Simulation summary

AlN, Pt_Al, charge +2, spin 1/2, about Cs symmetry, nucleus: Al with 4 N at 1.87 to 1.96 Å, 3.25 Å from the atom with the most spin, mean of 2 alike; DFT-HSE06 (remark: the isotropic part lacks core polarization); principal ²⁷Al hyperfine coupling of smallest magnitude 3.93 MHz; ²⁷Al principal hyperfine constant A_ii (middle in magnitude) 4.45 MHz; largest-magnitude principal value of the ²⁷Al hyperfine tensor 6.44 MHz